DFT results

| Compound | Symmetry | Case | Method | Remark | Result | expt. |
|---|---|---|---|---|---|---|
| Pt5CdP | P4/mmm | neutral P-on-Pt antisite (11-fold site), 28-atom cell | HSE06 | - | N(E) within ~0.4 eV of E_F 0.237 states/eV per atom | - |
| (001) orthorhombic La3PAs2 surface | Immm, no. 71 | 12.9 Å film | BEEF-vdW | - | workfunction 3.68 eV | - |
| (100) orthorhombic Ba3SnCl2 surface | Immm, no. 71 | 9.5 Å film | r²SCAN | - | theoretical energy band gap 0.00 eV | - |
| chalcopyrite CuGaSe2 | I-42d | Hf substituting for Ga, 12.5% Hf | HSE06 | doubtful: the moment doesn't fit the electron count, so bands are partly filled on this k-mesh | theoretical largest energy gap near the Fermi level 1.432 eV; theoretical HOMO-LUMO gap 0.000 eV; total spin moment per cell 0.751 μ_B; largest local magnetic moment (spin contribution) 0.407 μ_B | undoped CuGaSe2 (chalcopyrite, I-42d): band gap 1.73 eV (low temperature) |
| Co2PtSi2 | - | (100) film, about 13 Å thick (on the ordered crystal's own axes), with Ni for the outermost Co | HISS | - | theoretical energy band gap 0.00 eV | - |
| orthorhombic ZnSiO3 (zinc metasilicate) | Ibam, no. 72 | vanadium substituting for zinc, 1 in 8 | r²SCAN | - | total spin moment per cell 3 μ_B; largest local magnetic moment (spin contribution) 2.079 μ_B | - |
| NiAs-type aluminum phosphide | - | nickel substituting for aluminum (NiAl), 1 in 18 | WC | - | N(E) within ~0.4 eV of E_F 0.225 states/eV per atom | - |
| HfTa2Nb3C6 | P3m1 | Ge substituting for C (site 5 of 6), 1 in 24 | PBEsol | - | N(E) within ~0.4 eV of E_F 0.316 states/eV per atom | - |
| Cu8P | I4/mmm | (100) surface, 7.6 Å film | HSE06 | doubtful | workfunction 4.45 eV | - |
| (110) tetragonal SrCuGe surface | I4_1md, no. 109 | 12.1 Å film | HSE06 | - | N(E) within ~0.2 eV of E_F 0.480 states/eV per atom | - |
| KCoCl3 | - | (10-10)-oriented film, about 12 Å thick (on the ordered crystal's own axes), with Cs for the outermost K | PBEsol+DMFT | - | maximum dynamically screened moment of a d shell in the paramagnetic state 2.848 μ_B; maximum equal-time d-shell moment 2.876 μ_B | - |
| tetragonal Yb3GdCu8 | P-4m2, no. 115 | - | PBEsol | 4f levels left out | theoretical energy band gap 0.00 eV | - |
| tetragonal Fe5RhPt2 | I4/mmm, no. 139 | silver substituting for rhodium (AgRh), 1 in 4 | BEEF-vdW | - | N(E) within ~0.4 eV of E_F 1.011 states/eV per atom; spin polarisation near the Fermi level -36.25 %; total spin moment per cell 59.07 μ_B; largest local magnetic moment (spin contribution) 2.772 μ_B | - |
| NaLaC2O6 | Pmc21 | Ge substituting for C (site 1 of 2), 1 in 8 | PBEsol | - | theoretical largest energy gap near the Fermi level 3.932 eV; theoretical HOMO-LUMO gap 3.932 eV | - |
| orthorhombic In4AlPSb4 | Imm2, no. 44 | - | MACE-MPA-0 (machine-learned potential) | - | formation energy -0.14 eV/atom | - |
| V2Pt3 | I4/mmm | (110) surface, 7.6 Å film | r²SCAN | - | N(E) within ~0.2 eV of E_F 1.091 states/eV per atom | - |